Calculated properties

amorphous oxide with a metal composition of In:Ga:Zn = 10:1:1, In atom (neighbours O at 2.05, 2.07, 2.09, 2.18 and 2.42 Å; nearest metal In at 3.17 Å; 3.77 Å from the defect) at interstitial H (charge +1; as a hydroxyl; nearest metals In at 2.8 Å, Zn at 2.8 Å, In at 2.9 Å, Ga at 3.4 Å and In at 3.7 Å) by r²SCAN (remark: not checked against measurements; a learned potential made the glass; includes a lasting rearrangement of the glass; without the cell's charged background, about 0.2 eV higher per unit of positive charge; with the core hole its sign may differ) => In 1s binding energy shift without final-state effects, relative to the In average in the defect-free film -0.07 eV, In 1s binding energy shift without final-state effects, relative to the same atom in the absence of the defect -0.30 eV
amorphous In-Ga oxide (In:Ga = 2:1), In atom (bonded to 5 O and 1 H; to 6 O without the defect; 2.02 Å from the defect) at an O vacancy holding one H (charge +1; as H on metal; the missing O was bonded to 3 In and 1 Ga; nearest metals In at 2.2 Å, In at 2.2 Å, In at 2.2 Å, Ga at 2.3 Å and Ga at 4.0 Å) by r²SCAN (remark: not checked against measurements; a learned potential made the glass; without the cell's charged background, about 0.2 eV higher per unit of positive charge; with the core hole its sign may differ) => In 1s binding energy shift without final-state effects, relative to the In average in the defect-free film 0.45 eV, In 1s binding energy shift without final-state effects, relative to the same atom in the absence of the defect 0.39 eV